Computed values

At the r2SCAN level, calcium yttrium oxide (Ca2YO3) [Immm, no. 71] shows a net magnetic moment μ of 0.00 Bohr magnetons per atom. According to r2SCAN, SrMnO3 [Pm-3m] has a net magnetic moment μ of 0.00 Bohr magnetons per atom.